Calculated properties

Crystal, Case, Functional, Remark, Thermochemical threshold at 0 K [eV]
"electron-impact ionization of the gaseous tetrahydrofuran adduct of SbCl3 yielding the THF cation, neutral SbCl3 and 2 electrons", thf: tetrahydrofuran, PBE0-D3(BJ)//ωB97X-D3(BJ), not checked against measurements, 9.50
the gas-phase dissociative electron attachment e⁻ + SbH(NEtMe)2 → Sb(NEtMe)2 + H⁻, -, CCSD(T)//ωB97X-D3(BJ), not checked against measurements, 2.02
gas-phase dissociative ionization e⁻ + S(NEtMe)2 → S(NEtMe) + NEtMe⁺ (rearranged) + 2 e⁻, -, ωB97M-V//ωB97X-D3(BJ), not checked against measurements, 7.22
gas-phase dissociative electron attachment e⁻ + Zr(NCO)(NMe2)3 → Zr(NMe2)3 + NCO⁻, -, PBE0-D3(BJ)//ωB97X-D3(BJ), not checked against measurements, 1.97
gas-phase dissociative ionization e⁻ + CoCp(C2Me2) → Co(C2Me2) + Cp⁺ + 2 e⁻, C2Me2: 2-butyne, ωB97M-V//ωB97X-D3(BJ), not checked against measurements; a ground state's spin is unsure, 12.46
gas-phase dissociative electron attachment e⁻ + Sn(nBu)Cl2 → SnCl2⁻ + nBu, -, CCSD(T)//ωB97X-D3(BJ), not checked against measurements, -0.68
gas-phase dissociative electron attachment e⁻ + Ni(vtms)(CO)3 → Ni(CO)3⁻ + SiMe3(vinyl), vtms: vinyltrimethylsilane, B2GP-PLYP-D3(BJ)//ωB97X-D3(BJ), not checked against measurements; spin-contaminated, 0.41
gas-phase ion-pair formation e⁻ + Cu(nacnac)(PF3) → Cu(nacnac)⁺ + PF3⁻ + e⁻, "nacnac: N,N'-dimethyl-2,4-pentanediiminato", ωB97M-V//ωB97X-D3(BJ), not checked against measurements, 8.19
electron-attachment-induced dissociation of gaseous WOCl4·THF into WCl4·THF and a free O⁻ ion, thf: tetrahydrofuran, B2GP-PLYP-D3(BJ)//ωB97X-D3(BJ), not checked against measurements, 4.89
gas-phase dissociative electron attachment e⁻ + SeMe(NiPr2) → SeMe + NiPr2⁻, -, r²SCAN-D4//ωB97X-D3(BJ), not checked against measurements, 1.08
gas-phase dissociative electron attachment e⁻ + Si(OMe)3(dmp) → Si(OMe)2(dmp) + OCH3⁻, dmp: 3-dimethylaminopropyl, B2GP-PLYP-D3(BJ)//ωB97X-D3(BJ), not checked against measurements, 3.60
gas-phase dissociative electron attachment e⁻ + BMe2(NiPr2) → BMe(NiPr2) + CH3⁻, -, ωB97M-V//ωB97X-D3(BJ), not checked against measurements, 4.26
the gas-phase dissociative electron attachment e⁻ + GaCl2(NEtMe) → GaCl2 + NEtMe⁻, -, CCSD(T)//ωB97X-D3(BJ), not checked against measurements, 2.70
PF3⁻ + Ru(PF3)4 fragmentation channel in DEA to gaseous Ru(PF3)5, -, ωB97M-V//ωB97X-D3(BJ), not checked against measurements, 2.20
gas-phase dissociative electron attachment e⁻ + CoCp(PH3) → CoCp⁻ + PH3, -, CCSD(T)//ωB97X-D3(BJ), not checked against measurements; some of this molecule's thresholds have a large triples correction; a structure keeps a stray imaginary mode, 0.81
gas-phase dissociative ionization e⁻ + Al(CH2tBu)Cl2 → Al(CH2tBu)Cl + Cl⁺ + 2 e⁻, -, CCSD(T)//ωB97X-D3(BJ), not checked against measurements, 17.99
gas-phase dissociative electron attachment e⁻ + HfCl2(OMe)2 → HfCl(OMe)2⁻ + Cl, -, CCSD(T)//ωB97X-D3(BJ), not checked against measurements, 4.57
gas-phase dissociative ionization e⁻ + LaCl2(OEt) → LaCl(OEt)⁺ + Cl + 2 e⁻, -, CCSD(T)//ωB97X-D3(BJ), not checked against measurements, 10.52
gas-phase dissociative ionization e⁻ + LaCl2(SMe) → LaCl2 + SMe⁺ (rearranged) + 2 e⁻, -, PBE0-D3(BJ)//ωB97X-D3(BJ), not checked against measurements, 11.67
F⁻ production by DEA to gas-phase FeF2(CO)2 with FeF(CO)2 as the neutral fragment, -, CCSD(T)//ωB97X-D3(BJ), not checked against measurements; a ground state's spin is unsure; spin-contaminated, 1.45
gas-phase dissociative electron attachment e⁻ + TePhCl → TePh + Cl⁻, -, B2GP-PLYP-D3(BJ)//ωB97X-D3(BJ), not checked against measurements, -0.96
gas-phase dissociative ionization e⁻ + BMe3(OMe2) → BMe2(OMe2) + CH3⁺ + 2 e⁻, -, PBE0-D3(BJ)//ωB97X-D3(BJ), not checked against measurements, 14.04
gas-phase ion-pair formation e⁻ + MoCl3(NCMe)2 → MoCl3(NCMe)⁻ (rearranged) + MeCN⁺ + e⁻, NCMe: acetonitrile, B2GP-PLYP-D3(BJ)//ωB97X-D3(BJ), not checked against measurements, 10.64
gas-phase dissociative ionization e⁻ + CoCp(CO)(SMe2) → CoCp(CO)⁺ + Me2S + 2 e⁻, -, PBE0-D3(BJ)//ωB97X-D3(BJ), not checked against measurements; the double hybrid and the other functionals disagree; a ground state's spin is unsure, 7.92